DFT results

According to GGA-PBEsol, La<sub>6</sub>InPb<sub>2</sub> in P-62m has a volume of 32.6 Å³ per atom.
According to rev-vdW-DF2, HfPt2Se6 in C2/m has a volume of 23.4 Å³ per atom.
At the vdW-DF3-opt2 level, CrMo<sub>3</sub>C<sub>2</sub>N<sub>2</sub> in P-6m2 shows a volume of 9.7 Å³ per atom.
At the r²SCAN+D3(BJ) level, HfP<sub>2</sub>O<sub>6</sub>F<sub>2</sub> in P-3m1 shows a volume of 13.2 Å³ per atom.
At the vdW-DF level, CsRbO<sub>8</sub>BrCl in R3m shows a volume of 19.7 Å³ per atom.
At the GGA-PBEsol level, Pt<sub>10</sub>CdIn in Cmmm (+0.8% biaxial strain in the (001) plane) shows a volume of 15.6 Å³ per atom.
According to MS2, Ba<sub>2</sub>Mg<sub>4</sub>GaSn<sub>3</sub> in P-4m2 has a volume of 28.1 Å³ per atom.
At the PET-MAD-S 1.6 (machine-learned potential) level, Mg<sub>2</sub>Zn<sub>3</sub>SSe<sub>4</sub> in R3m shows a volume of 23.4 Å³ per atom.
According to revTPSS, Na2ZnSnSe4 in I-42m (at 4 GPa) has a volume of 21.2 Å³ per atom.
At the r²SCAN level, Cu2CdSnTe4 in I-42m shows a volume of 30.3 Å³ per atom.
According to PET-OMat-S (machine-learned potential), SrLaFe2O5 in P4/mmm has a volume of 13.6 Å³ per atom.
According to HSE, YFe<sub>2</sub>CoC in P4/mmm has a volume of 13.9 Å³ per atom.
According to GGA-PBEsol, ScAu2Sn in R-3m has a volume of 19.2 Å³ per atom.
According to r²SCAN, LaSc<sub>3</sub>Co<sub>4</sub>Ge<sub>2</sub>Si<sub>2</sub> in I4mm (-1% biaxial strain in the (001) plane) has a volume of 16.9 Å³ per atom.
According to vdW-DF3-opt2, Pb<sub>4</sub>Cd<sub>2</sub>Se<sub>5</sub>Te in P-3m1 has a volume of 27.9 Å³ per atom.
According to TM, Ni<sub>7</sub>Mg in Fm-3m has a volume of 10.9 Å³ per atom.
According to GGA-PBEsol, WTa2Mo2C5 in R3m has a volume of 10.5 Å³ per atom.
At the vdW-DF3-opt2 level, fcc argon in Fm-3m (at 1.5 GPa) shows a volume of 29.3 Å³ per atom.
According to vdW-DF-cx, CsNaPo in P4/nmm has a volume of 42.3 Å³ per atom.
At the SOGGA11 level, Pb<sub>2</sub>Cd<sub>4</sub>SSe<sub>5</sub> in P3m1 shows a volume of 34.4 Å³ per atom.
According to vdW-DF-C09, ZrPt<sub>2</sub>S<sub>3</sub>Se<sub>3</sub> in P3m1 has a volume of 20.4 Å³ per atom.
According to HSE, Cd4Mg3S2Se5 in R3m (-1.2% biaxial strain in the (11-20) plane) has a volume of 20.8 Å³ per atom.
At the PET-OMAD-S (machine-learned potential) level, Ta<sub>6</sub>PdSn in P3 shows a volume of 17.5 Å³ per atom.
According to PET-MAD-S 1.6 (machine-learned potential), Sr<sub>2</sub>HfTiSe<sub>6</sub> in P4mm (at 1 GPa) has a volume of 27.2 Å³ per atom.